At the r²SCAN+rVV10 level, H-adsorbed diamond(100) (θ = 23.7 H/nm², clean starting surface: 2×1, symmetric dimers) (1.01 nm² surface cell) (remark: a rebuilt layer, which a real surface needn't reach; r2SCAN+rVV10's magnetism here may be an artefact; this method missed its lab check on level shifts) shows a shift of the vacuum level from the unmodified surface, relative to the potential deep in the slab of -2.76 eV.